With r2SCAN, we obtain for SrZn2 (P63/mmc) a smallest zinc–zinc separation d<sub>min</sub> of 2.70 angstrom and a Sr–Zn nearest-neighbor distance of 3.25 angstrom.

With r²SCAN+U+rVV10, we obtain for UTiCl<sub>6</sub> (C2/m, #12) a Ti–Cl nearest-neighbor distance of 2.50 angstrom and a U–Cl nearest-neighbor distance of 2.66 angstrom.

With r2SCAN, we obtain for Zr<sub>6</sub>CuZn<sub>5</sub> (Immm, #71) a Zr–Cu nearest-neighbor distance of 2.85 angstrom and a Zr–Zn nearest-neighbor distance of 2.86 angstrom.

With r2SCAN, we obtain for CaPdSi<sub>2</sub> (Cmcm, #63) a smallest silicon–silicon separation d<sub>min</sub> of 2.38 angstrom, a Pd–Si nearest-neighbor distance of 2.43 angstrom and a Ca–Si nearest-neighbor distance of 3.12 angstrom.

With r²SCAN+rVV10, we obtain for Cs<sub>3</sub>MnS<sub>3</sub> (Cmce, #64) a Mn–S nearest-neighbor distance of 2.25 angstrom and a Cs–S nearest-neighbor distance of 3.37 angstrom.

With r2SCAN, we obtain for ZnIn2F4 (I4/mmm) a Zn–F nearest-neighbor distance of 1.99 angstrom and an In–F nearest-neighbor distance of 2.87 angstrom.

Calculations on Ba<sub>8</sub>Sr<sub>2</sub>Ga (C2/m, #12) with r2SCAN yield a Ba–Ga nearest-neighbor distance of 3.31 angstrom, a smallest barium–barium separation d<sub>min</sub> of 3.89 angstrom and a Ba–Sr nearest-neighbor distance of 4.27 angstrom.

With r²SCAN+U, we obtain for K<sub>3</sub>HgNi<sub>2</sub>F<sub>9</sub> (P-3m1, #164) a Ni–F nearest-neighbor distance of 1.98 angstrom, a Hg–F nearest-neighbor distance of 2.26 angstrom and a K–F nearest-neighbor distance of 2.87 angstrom.